formula; system; functional; remark; result
Zr-substituted perovskite SrTiO3 (1 Zr on Ti sites per 4 formula units); (110) film, -2% biaxial strain, space group P1, pseudocubic axes with a ≤ b, single domain, T = 0 K, constant strain; PBEsol; "the same calculation in r2SCAN+rVV10 missed its lab check; for one orientation of the dopants; the cell is polar, so this may be a frozen ferroelectric's response; omits the quantum motion that keeps real SrTiO3 non-polar"; "minimum eigenvalue of the total (electronic + ionic) dielectric tensor 65.3; middle eigenvalue of ε_static 94.1; static relative permittivity ε_r (maximum principal value) 187"
perovskite-type SrTiO3 incorporating 1 Al on the Ti sublattice and 1 H in the interstices per 8 formula units; most favorable arrangement found, cell and ions relaxed, space group P1, pseudo-cubic axes with a ≤ b ≤ c, monodomain fixed-strain response at 0 K; PBEsol; "the same calculation in r2SCAN+rVV10 missed its lab check; a very soft mode makes the permittivity uncertain along one axis; functionals disagree over twofold along one direction; the cell is polar, so this may be a frozen ferroelectric's response; omits the quantum motion that keeps real SrTiO3 non-polar"; "minimum eigenvalue of the total (electronic + ionic) dielectric tensor 105; middle eigenvalue of ε_static 131; static relative permittivity ε_r (maximum principal value) 790"
rs-MgO (16-f.u. supercell, 5 Mg replaced with Be); most favorable arrangement found, cell and ions relaxed, space group P1, pseudo-cubic axes with a ≤ b ≤ c, monodomain fixed-strain response at 0 K; LDA; "the same calculation in r2SCAN+rVV10 missed its lab check; the rock-salt cell is probably only metastable; r2SCAN+rVV10 misses the rise in permittivity seen in real (Be,Mg)O films"; "minimum eigenvalue of the total (electronic + ionic) dielectric tensor 8.34; middle eigenvalue of ε_static 8.58; static relative permittivity ε_r (maximum principal value) 12.3"
rutile TiO2 with 2 Al for Ti and 1 O vacancy in 16 formula units; lowest arrangement found, (101) film at -1% biaxial strain, space group P1, the ideal rutile cell's axes, single domain at 0 K and fixed strain; PBEsol; "the same calculation in r2SCAN+rVV10 missed its lab check; the rutile cell can't hold a distortion that may lower it; a very soft mode makes the permittivity uncertain normal to the film; functionals disagree over twofold along one direction; for one orientation of the dopants; the cell is polar, so this may be a frozen ferroelectric's response; undoped rutile TiO2 comes out much too soft"; "minimum eigenvalue of the total (electronic + ionic) dielectric tensor 68.0; middle eigenvalue of ε_static 145; static relative permittivity ε_r (maximum principal value) 4060"
Al-substituted rutile TiO2 (8-f.u. supercell, 2 Al_Ti, 1 oxygen vacancy); minimum-energy configuration among those tried, (001) film with in-plane lattice fixed to RuO2, SG Cm, ideal rutile axes a ≤ b, one domain, 0 K, constant strain; r2SCAN+rVV10 with PBEsol's Born charges and ε∞; "this method missed its lab check; undoped rutile TiO2 comes out much too soft"; "minimum eigenvalue of the total (electronic + ionic) dielectric tensor 27.2; middle eigenvalue of ε_static 35.5; static relative permittivity ε_r (maximum principal value) 64.3"
anatase TiO2 with 1 Be for Ti and 2 F for O in 8 formula units; lowest arrangement found, stress-free, space group P1, the ideal anatase cell's axes a ≤ b, single domain at 0 K and fixed strain; PBEsol; "the same calculation in r2SCAN+rVV10 missed its lab check; the cell is polar, so this may be a frozen ferroelectric's response"; "minimum eigenvalue of the total (electronic + ionic) dielectric tensor 22.7; middle eigenvalue of ε_static 40.7; static relative permittivity ε_r (maximum principal value) 54.7"
rutile TiO2/ZrO2 (001) superlattice; 7 and 1 cation planes in turn, stress-free, space group Pmna, the ideal rutile cell's axes a ≤ b, single domain at 0 K and fixed strain; LDA; "the same calculation in r2SCAN+rVV10 missed its lab check; one mode may be slightly unstable; undoped rutile TiO2 comes out much too soft"; "minimum eigenvalue of the total (electronic + ionic) dielectric tensor 139; middle eigenvalue of ε_static 153; static relative permittivity ε_r (maximum principal value) 235"
(001)-stacked superlattice of perovskite-structured SrTiO3 and BaTiO3; 3 and 1 cation planes in turn, stress-free, space group Pc, pseudocubic axes a ≤ b, single domain at 0 K and fixed strain; PBEsol; "the same calculation in r2SCAN+rVV10 missed its lab check; a very soft mode makes the permittivity uncertain normal to the layers; functionals disagree over twofold along one direction; the cell is polar, so this may be a frozen ferroelectric's response; omits the quantum motion that keeps real SrTiO3 non-polar"; "minimum eigenvalue of the total (electronic + ionic) dielectric tensor 97.8; middle eigenvalue of ε_static 201; static relative permittivity ε_r (maximum principal value) 221"
rs-MgO (16-f.u. supercell, 8 Mg replaced with Be); most favorable arrangement found, cell and ions relaxed, space group P1, pseudo-cubic axes with a ≤ b ≤ c, monodomain fixed-strain response at 0 K; LDA; "the same calculation in r2SCAN+rVV10 missed its lab check; the rock-salt cell is probably only metastable; the rock-salt cell is far from its ideal form; r2SCAN+rVV10 misses the rise in permittivity seen in real (Be,Mg)O films"; "minimum eigenvalue of the total (electronic + ionic) dielectric tensor 8.45; middle eigenvalue of ε_static 9.18; static relative permittivity ε_r (maximum principal value) 10.1"
Zn/La co-doped SrTiO3 perovskite (1 Zn replacing Ti and 2 La replacing Sr per 8 f.u.); most favorable arrangement found, cell and ions relaxed, space group P1, pseudo-cubic axes with a ≤ b ≤ c, monodomain fixed-strain response at 0 K; LDA; "the same calculation in r2SCAN+rVV10 missed its lab check; the cell is polar, so this may be a frozen ferroelectric's response; omits the quantum motion that keeps real SrTiO3 non-polar"; "minimum eigenvalue of the total (electronic + ionic) dielectric tensor 111; middle eigenvalue of ε_static 130; static relative permittivity ε_r (maximum principal value) 191"
La/Al co-doped SrTiO3 perovskite (1 La replacing Sr and 1 Al replacing Ti per 4 f.u.); lowest arrangement found, (111) film clamped to the lattice of SrRuO3, space group P1, pseudocubic axes a ≤ b ≤ c, single domain at 0 K and fixed strain; PBEsol; "the same calculation in r2SCAN+rVV10 missed its lab check; functionals disagree on how polar it is; for one orientation of the dopants; the cell is polar, so this may be a frozen ferroelectric's response; omits the quantum motion that keeps real SrTiO3 non-polar"; "minimum eigenvalue of the total (electronic + ionic) dielectric tensor 78.4; middle eigenvalue of ε_static 122; static relative permittivity ε_r (maximum principal value) 192"
perovskite SrTiO3 with 1 Zn for Sr in 8 formula units; stress-free, space group Amm2, pseudocubic axes a ≤ b ≤ c, single domain at 0 K and fixed strain; r2SCAN+rVV10 with PBEsol's Born charges and ε∞; "this method missed its lab check; the cell is polar, so this may be a frozen ferroelectric's response; omits the quantum motion that keeps real SrTiO3 non-polar"; "minimum eigenvalue of the total (electronic + ionic) dielectric tensor 34.2; middle eigenvalue of ε_static 60.7; static relative permittivity ε_r (maximum principal value) 180"
Ba-substituted perovskite SrTiO3 (5 Ba on Sr sites per 8 formula units); one quasi-random cell, stress-free, space group Cm, pseudocubic axes a ≤ b ≤ c, single domain at 0 K and fixed strain; r2SCAN+rVV10 with PBEsol's Born charges and ε∞; "this method missed its lab check; functionals disagree over twofold along one direction; the cell is polar, so this may be a frozen ferroelectric's response; omits the quantum motion that keeps real SrTiO3 non-polar"; "minimum eigenvalue of the total (electronic + ionic) dielectric tensor 48.2; middle eigenvalue of ε_static 101; static relative permittivity ε_r (maximum principal value) 103"
perovskite SrTiO3; (110) film at 0% biaxial strain, space group R3c, pseudocubic axes a ≤ b, single domain at 0 K and fixed strain; r2SCAN+rVV10 with PBEsol's Born charges and ε∞; "this method missed its lab check; a very soft mode makes the permittivity uncertain normal to the film; functionals disagree over twofold along one direction; functionals disagree on how polar it is; the cell is polar, so this may be a frozen ferroelectric's response; its symmetry isn't settled; omits the quantum motion that keeps real SrTiO3 non-polar"; "minimum eigenvalue of the total (electronic + ionic) dielectric tensor 325; lower bound on the middle principal static permittivity 420; lower bound on the highest principal static permittivity 510"
rutile TiO2 with 1 Al for Ti and 1 F for O in 8 formula units; lowest arrangement found, (001) film at -2% biaxial strain, space group Cm, the ideal rutile cell's axes a ≤ b, single domain at 0 K and fixed strain; PBEsol; "the same calculation in r2SCAN+rVV10 missed its lab check; undoped rutile TiO2 comes out much too soft"; "minimum eigenvalue of the total (electronic + ionic) dielectric tensor 71.0; middle eigenvalue of ε_static 98.1; static relative permittivity ε_r (maximum principal value) 136"
(Y, Sb) co-doped rutile TiO2 with 1 Y and 1 Sb on Ti sites in 8 formula units; lowest arrangement found, stress-free, space group C2/m, the ideal rutile cell's axes a ≤ b, single domain at 0 K and fixed strain; r2SCAN+rVV10 with PBEsol's Born charges and ε∞; "this method missed its lab check; functionals disagree on whether it's polar; undoped rutile TiO2 comes out much too soft"; "minimum eigenvalue of the total (electronic + ionic) dielectric tensor 25.1; middle eigenvalue of ε_static 141; static relative permittivity ε_r (maximum principal value) 147"